Compound & Space group & System & Theory & Remark & Result & measured \\
\hline
CaMg2Sb2 & P-3m1 & on the lattice of CaMg2Bi2 & PBE & - & calculated smallest direct gap 1.228 eV & - \\
LuAuGe & P63mc & +0.5% uniaxial strain along [0001] & PBE & - & mean transverse strain ε_trans -0.102 % & - \\
rock-salt PbTe & - & at 6 GPa & PBEsol & - & calculated smallest direct gap 0.385 eV & PbTe (rocksalt, Fm-3m) at ambient pressure: smallest direct gap 0.32 eV (300 K, direct) \\
PdNiGe2 & Pmn21 & +3.6% shear strain between [100] and [001] & PBEsol & - & DOS near EF (about ±0.2 eV) 0.314 states/eV per atom; energy difference ΔE with respect to the unstrained lattice 4.096 meV per atom; stress in shear 2.525 GPa & - \\
ordered Sc0.5In0.5N & C2/m & - & PBEsol & - & shortest In–X distance (X in the first shell) 2.279 Å; longest In–X distance (X = first-shell neighbor) 2.330 Å & - \\
cubic LaAlO3 & Pm-3m & - & PBE & - & ΔHf -3.3 eV/atom & La2Al2O6 (R-3c): formation enthalpy -3588 kJ/mol (298 K) \\
InI & Cmcm & +1.6% uniaxial strain along [010] & r2SCAN & - & CBM effective mass 0.25 m_0 & - \\
Co3NiTe4 & P2/m & - & PBE & - & volume per atom 18 Å³ per atom & - \\
1T-HfS2 & P-3m1 & - & PBE+D3(BJ) & - & unit-cell edge length a 3.598 Å; lattice parameter c 5.756 Å; crystallographic density Dx 6.243 g/cm^3; average nearest-neighbor distance 2.536 Å & a = 3.635, c = 5.837 Å (octahedral coordination), density 6 g/cm³ (hexagonal) \\
HfTiZr2O8 & C222 & - & PBE & - & ΔHf -3.3 eV/atom & - \\
Ba4BiAs & Cmcm & - & PET-OMAD-S (machine-learned potential) & - & bulk modulus K 25 GPa & - \\
Mo4Se7Te & Cm & +1% uniaxial strain along [001] & rev-vdW-DF2 & - & hole conductivity effective mass (directional harmonic mean) 1.071 m_0; energy difference ΔE with respect to the unstrained lattice 0.945 meV per atom; uniaxial stress (tension positive) 1.522 GPa & - \\
Hf4TiO10 & C2/m & - & MACE-MPA-0 (machine-learned potential) & - & volume per atom 11 Å³ per atom & - \\
TiPtP2Cl2 & P2/m & - & r2SCAN & - & average distance from the Ti site to its 6 nearest neighbors 2.527 Å & - \\
CdZn2PAs & P4mm & - & PBE & - & volume per atom 22 Å³ per atom & - \\
In3GaSe3S & P3m1 & +2.25% biaxial strain in the (0001) plane & PBE+D3(BJ) & - & ε⊥ (normal to the (0001) plane) -1.501 % & - \\
InB2N2P & P3m1 & - & PBE0 & - & calculated band gap Eg 1.1 eV & - \\
Ge2PBr & - & sheet, +2% biaxial strain in its plane & PBE & - & hole conductivity effective mass (directional harmonic mean) 0.293 m_0 & - \\
Ga6AlP3As4 & R3m & - & PET-OMat-S (machine-learned potential) & - & c44 37.39 GPa; Poisson's ratio (Voigt–Reuss–Hill average) 0.239; empirically estimated Vickers hardness 6.342 GPa; polycrystalline longitudinal sound velocity 5.263 km/s; polycrystalline transverse sound velocity 3.082 km/s; elastic-constant Debye temperature TD 360.5 K & - \\
ZrTa2MoSi8 & C222 & - & r2SCAN & doubtful: it includes the strain energy of another functional's geometry & ΔHf -0.4 eV/atom & - \\
TiSn3O6 & P4/mmm & - & PBEsol & - & crystallographic density Dx 6.566 g/cm^3; average nearest-neighbor distance 2.120 Å; unit-cell edge length a 3.993 Å; lattice parameter c 7.930 Å; average distance from the Sn site to its first coordination shell 2.657 Å & - \\
ordered Hg0.5Zn0.5Te & P-4m2 & - & PBEsol & - & lowest optical phonon frequency at Γ (imaginary shown as negative) 31.14 cm^-1 & - \\
ordered Sn0.5Ge0.5 & Imm2 & +3.6% uniaxial strain along [010], other dimensions held & GFN1-xTB (tight binding) & - & energy difference ΔE with respect to the unstrained lattice 10.69 meV per atom; uniaxial stress (tension positive) 3.283 GPa & - \\
AlCu & Pmmn & - & PBE+D3(BJ) & - & DOS near EF (about ±0.2 eV) 0.240 states/eV per atom; Fermi velocity averaged over the Fermi surface 8.405 10⁵ m/s & - \\
ordered Ga0.2Al0.8As & R3m & - & PBEsol & without LO-TO splitting & top zone-centre optical mode 380 cm^-1 & - \\
CrAlB3 & Cm & -3% biaxial strain in the (001) plane & PBEsol & - & mean in-plane normal stress in the tension-positive convention -18.14 GPa & - \\
PtPd5Ge2Si & Pm & +1% uniaxial strain along [100] & PET-OMat-S (machine-learned potential) & - & volume per atom 15 Å³ per atom & - \\
Sr3Ti2SnO9 & P4/mmm & -2.4% uniaxial strain along [001], other dimensions held & PBEsol & - & CBM effective mass 0.60 m_0 & - \\
MgTiCrO5 & P-1 & - & PBE+U & - & unit-cell edge length a 5.276 Å; unit-cell parameter b 5.975 Å; lattice parameter c 7.120 Å & - \\
InGaPSb & P3m1 & - & PBEsol & without LO-TO splitting & top zone-centre optical mode 327 cm^-1 & - \\
Ta2SiGe3 & Amm2 & on the lattice of W2SiGe3 & PBE & - & average nearest-neighbor distance 2.698 Å; average distance from the Ta site to its 10 nearest neighbors 2.714 Å & - \\
Ca2CoVO6 & P4/mmm & - & SevenNet-0 (machine-learned potential) & - & lowest optical phonon frequency at Γ (imaginary shown as negative) -191.2 cm^-1 & - \\